Computed values

crystal; space group; system; theory; remark; result
Ga1 N1; -; As_N-B_Ga associate, charge +1, spin 1/2, about Cs symmetry, nucleus: N with 4 Ga at 1.93 to 1.96 Å, 3.38 Å from the atom with the most spin, mean of 2 alike; DFT-HSE06; -; "¹⁴N Fermi contact hyperfine constant 4.18 MHz; nitrogen-14 anisotropic hyperfine parameter (A∥ − a)/2 1.93 MHz; quadrupolar coupling constant CQ for nitrogen-14 0.37 MHz; quadrupole asymmetry parameter 0.32; integrated spin magnetization in the atom's Voronoi volume 0.037 electrons; PAW-sphere s spin population of the atom 0.002 electrons"
zinc-blende BN; -; Mg_B-Si_B associate, charge +1, spin 1/2, about Cs symmetry, nucleus: N with 4 B at 1.56 to 1.57 Å, 2.32 Å from the atom with the most spin; DFT-HSE06; -; "¹⁴N Fermi contact hyperfine constant 5.60 MHz; nitrogen-14 anisotropic hyperfine parameter (A∥ − a)/2 4.70 MHz; quadrupolar coupling constant CQ for nitrogen-14 0.61 MHz; quadrupole asymmetry parameter 0.08; integrated spin magnetization in the atom's Voronoi volume 0.072 electrons; PAW-sphere s spin population of the atom 0.003 electrons"
Al1 N1; -; C_N-Hf_Al associate, charge +1, spin 1/2, about C3v symmetry, nucleus: N with 4 Al at 1.90 to 1.95 Å, 5.09 Å from the atom with the most spin; DD-PBE0 on HSE06 geometries; -; "¹⁴N Fermi contact hyperfine constant 0.46 MHz; nitrogen-14 anisotropic hyperfine parameter (A∥ − a)/2 0.47 MHz; quadrupolar coupling constant CQ for nitrogen-14 0.48 MHz; integrated spin magnetization in the atom's Voronoi volume 0.008 electrons"
rutile SnO2; P4_2/mnm; N_O-N_O associate, charge +1, spin 1/2, about C1 symmetry, nucleus: N with 1 N at 1.42 Å and 3 Sn at 2.14 to 2.23 Å, part of the defect, 1.42 Å from the atom with the most spin; PBEsol on HSE06 geometries; this charge is never the stable one; "¹⁴N Fermi contact hyperfine constant 1.44 MHz; nitrogen-14 anisotropic hyperfine parameter (A∥ − a)/2 10.0 MHz; integrated spin magnetization in the atom's Voronoi volume 0.200 electrons"
ferroelectric orthorhombic HfO2; -; N_O-H_i associate, charge +1, spin 1/2, on the O site with 3 Hf at a mean 2.10 Å, about C1 symmetry, nucleus: N with 1 H at 1.02 Å and 3 Hf at 2.13 to 2.49 Å, part of the defect and with the most spin; DFT-HSE06; "this charge is never the stable one; the electron may be partly the host's own"; "¹⁴N Fermi contact hyperfine constant 18.1 MHz; nitrogen-14 anisotropic hyperfine parameter (A∥ − a)/2 32.7 MHz; integrated spin magnetization in the atom's Voronoi volume 0.630 electrons; PAW-sphere s spin population of the atom 0.015 electrons; PAW-sphere p spin population of the atom 0.445 electrons"
β-Si3N4; -; Hg_Si, charge +1, spin 3/2, about C1 symmetry, nucleus: N with 2 Si at 1.71 Å and 1 Hg at 2.15 Å, 3.19 Å from the atom with the most spin; DFT-HSE06; the ground state is unsure; "¹⁴N Fermi contact hyperfine constant 6.96 MHz; nitrogen-14 anisotropic hyperfine parameter (A∥ − a)/2 10.1 MHz; quadrupolar coupling constant CQ for nitrogen-14 4.20 MHz; quadrupole asymmetry parameter 0.52; integrated spin magnetization in the atom's Voronoi volume 0.613 electrons; PAW-sphere s spin population of the atom 0.015 electrons"
O1 Zn1; -; Ag_Zn-N_O associate, charge +1, spin 1/2, about Cs symmetry, nucleus: N with 1 O at 1.27 Å, 1 Zn at 1.99 Å and 1 Ag at 2.12 Å, part of the defect and with the most spin; PBEsol on HSE06 geometries; "this charge is never the stable one; the ground state is unsure"; "¹⁴N Fermi contact hyperfine constant 17.2 MHz; nitrogen-14 anisotropic hyperfine parameter (A∥ − a)/2 32.4 MHz; quadrupolar coupling constant CQ for nitrogen-14 2.31 MHz; integrated spin magnetization in the atom's Voronoi volume 0.707 electrons"
α-quartz GeO2; P3121; Hf on Ge's site next to N on O's site, charge +1, spin 1, about C1 symmetry, nucleus: N with 1 Ge at 1.90 Å and 1 Hf at 2.35 Å, part of the defect and with the most spin; PBEsol on HSE06 geometries; -; "¹⁴N Fermi contact hyperfine constant 18.0 MHz; nitrogen-14 anisotropic hyperfine parameter (A∥ − a)/2 -20.7 MHz; quadrupolar coupling constant CQ for nitrogen-14 -3.24 MHz; integrated spin magnetization in the atom's Voronoi volume 1.778 electrons"
ordered Hf0.5Zr0.5O2; Pc; Al_Hf-N_O associate, polar orthorhombic phase, Hf and Zr in alternate (001) planes, charge +1, spin 1/2, on the O site with 2 Hf and 1 Zr at a mean 2.11 Å, about C1 symmetry, nucleus: N with 1 O at 1.40 Å, 1 Al at 1.93 Å and 1 Zr at 2.36 Å, part of the defect and with the most spin; PBEsol on HSE06 geometries; -; "¹⁴N Fermi contact hyperfine constant 21.6 MHz; nitrogen-14 anisotropic hyperfine parameter (A∥ − a)/2 38.1 MHz; quadrupolar coupling constant CQ for nitrogen-14 -6.18 MHz; integrated spin magnetization in the atom's Voronoi volume 0.747 electrons"
β-Ga2O3; -; Ge_Ga-N_O associate, charge +1, spin 1/2, on the Ga site with 4 O at a mean 1.84 Å and the O site with 3 Ga at a mean 1.87 Å, about C1 symmetry, nucleus: N with 1 Ge at 1.83 Å and 2 Ga at 1.91 to 2.01 Å, part of the defect and with the most spin; DFT-HSE06; -; "¹⁴N Fermi contact hyperfine constant 34.4 MHz; nitrogen-14 anisotropic hyperfine parameter (A∥ − a)/2 41.2 MHz; quadrupolar coupling constant CQ for nitrogen-14 3.75 MHz; quadrupole asymmetry parameter 0.53; integrated spin magnetization in the atom's Voronoi volume 0.867 electrons; PAW-sphere s spin population of the atom 0.023 electrons"